ωB97M-V/SMD//B3LYP-D4 with no outer waters run on water-solvated [Cu(HPO4)(H2O)4] complex, square pyramidal, doublet, ligand bound by 1 phosphoryl O, protonated at phosphoryl O; ligand, in any protonation state: phosphate finished: Wiberg bond order from Cu to the ligand's phosphoryl O = 0.27, lowest Wiberg bond order from Cu to water = 0.07, highest Wiberg bond order from Cu to water = 0.19